Sn₂Co₄YGe₄ [I4̄2m], (100) facet, thickness t = 9.8 Å by BEEF-vdW => calculated electronic band gap 0.00 eV
Ni₃Rh₃Nb₂ [Pmmm], neutral rhodium-on-nickel antisite defect (next to 4 Nb, 4 Ni and 4 Rh), supercell size: 32 atoms by HSE06 => D(E) averaged from about 0.4 eV below to about 0.4 eV above E_F 0.442 states/eV per atom
AlWTaTi [F4̄3m] by PET-OMat-S (machine-learned potential) => aggregate compressional wave velocity V_P 4.716 km s⁻¹, polycrystalline shear wave velocity 2.167 km s⁻¹, elastic Debye temperature θ_D 285.1 K
IrO2 [Pa-3], Si substituting for O, 1 in 32 by HSE06 => ΔE_sub 1.97 eV
Sc5Ag4In [P4/mmm], neutral Sc vacancy (site 3 of 3), 40-atom cell by r²SCAN => D(E) averaged from about 0.4 eV below to about 0.4 eV above E_F 0.818 states/eV per atom
AcFBrI, substitutional sulfur impurity at the fluorine site in a sheet, 1-in-9 replacement by r2SCAN+rVV10 => total spin moment m_s of the cell 1 Bohr magnetons, largest local magnetic moment (spin contribution) 0.553 Bohr magnetons
Ta₂PtTe₂Se₄ [C2/m] by r2SCAN+rVV10 => average distance between Se and its 3 nearest neighbours 2.610 angstrom, average distance between Te and its 3 nearest neighbours 2.751 angstrom
Ga₂Ir₄Ca₄SiGe [I4mm] by r²SCAN => D(E) averaged from about 0.4 eV below to about 0.4 eV above E_F 0.397 states/eV per atom, Hill shear modulus 50.59 GPa, modulus of elasticity (Hill average) 124.2 GPa, enthalpy of mixing ΔH_mix from the P4mm end members Ca₂Ir₂GaSi and Ca₂Ir₂GaGe -0.776 meV atom⁻¹, isotropic Poisson ratio (VRH) 0.227, aggregate compressional wave velocity V_P 4.262 km s⁻¹
Pb₂GeO₄ [Pmc2₁] by r²SCAN => average distance between Ge and its 3 nearest neighbours 1.922 angstrom
RuZr₄ [I4/m], (110) facet, thickness t = 11.0 Å by r2SCAN+SOC => calculated electronic band gap 0.00 eV
CoNi4Cu5 [C2/m], (100) surface, 6.2 Å film by r²SCAN => magnetic moment 0.43 μB per atom
Sn₂Pb₃Se₂Te₃ [C2/m], (110) facet, thickness t = 8.3 Å by HSE06 => E_vac − E_CBM 3.70 eV
LiOsF6 [R-3], Cl substituting for F, 4.17% Cl by r²SCAN => total spin moment m_s of the cell 12 Bohr magnetons, largest local magnetic moment (spin contribution) 1.674 Bohr magnetons
HgTeCl [P1̄], ultrathin sheet, number of layers: 2 by mBEEF => electron effective mass 0.23 m0
HfCuP₂ [P4/nmm], substitutional silver impurity at the copper site, 1-in-8 replacement by PBEsol => ΔE_sub 0.97 eV
TaLu₃O₇ [C222₁] by vdW-DF-cx => calculated largest gap near E_F 3.370 eV, calculated ε(lowest unoccupied) − ε(highest occupied) 3.370 eV
NiNbGe [Pnma], (010) facet, thickness t = 7.5 Å by r²SCAN => surface energy γ 2.42 J m-2
V₂NbC₂ [R3̄m], (112̄0) facet, thickness t = 7.5 Å by r²SCAN => magnetic moment 0.17 μB per atom
RhSbS3 [P21/m], sheet, 3 layers by HSE06+D3(BJ) => calculated electronic band gap 0.78 eV
CsBF₄ [Pnma] by HISS => calculated electronic band gap 10.95 eV
Mg5Zn [P4/mmm], (110) surface, 6.7 Å film by PBEsol => surface energy γ 0.80 J m-2
Ti2NbRh3 [P4/mmm], (110) surface, 8.2 Å film by rMS-RPBEl => work function 4.09 eV
Ga₂In₅AsSb₆ [Cm], substitutional germanium impurity at the gallium site (next to 1 As and 3 Sb), 1-in-6 replacement by vdW-DF2 (remark: doubtful: it includes the strain energy of another functional's geometry) => ΔE_sub 0.52 eV
Fe4Pt2Pd3 [C2/m] by HLE17 => D(E) averaged from about 0.2 eV below to about 0.2 eV above E_F 0.687 states/eV per atom, near-E_F spin polarization -73.65 %, largest local magnetic moment (spin contribution) 3.202 Bohr magnetons
Ag₄NaCl₅ [I4/mmm], (100) facet, thickness t = 7.7 Å by r²SCAN => surface energy γ 0.38 J m-2
PtLi₈O₆ [R3̄], substitutional manganese impurity at the lithium site (12-fold site), 6.25% Mn doping by N12 => total spin moment m_s of the cell 4.001 Bohr magnetons, largest local magnetic moment (spin contribution) 3.377 Bohr magnetons
PtPd4Ni4 [I4/mmm] by TM => D(E) averaged from about 0.4 eV below to about 0.4 eV above E_F 1.258 states/eV per atom, near-E_F spin polarization -60.22 %, largest local magnetic moment (spin contribution) 0.904 Bohr magnetons
PdLi₂Br₆ [P3̄1m], ultrathin sheet, 1 monolayer by HSE06+D3 => calculated electronic band gap 2.32 eV
Bi₃Ca₅O [Fmmm], substitutional germanium impurity at the bismuth site (9-fold site), 1-in-12 replacement by r²SCAN => D(E) averaged from about 0.4 eV below to about 0.4 eV above E_F 0.152 states/eV per atom
InTi [Pmma], (100) facet, thickness t = 9.7 Å by PBEsol+DMFT => max. long-lived d moment (PM state) 0.800 Bohr magnetons, maximum instantaneous local moment of a d shell 1.808 Bohr magnetons, mass enhancement factor 1.721
Mn₃Hf₂Ge₄ [Fmmm] by MACE-MPA-0 (machine-learned potential) => heat of formation -0.38 eV/atom
Au2Zn3 [Fdd2], (100) surface, 4.6 Å film by r²SCAN => surface energy γ 0.73 J m-2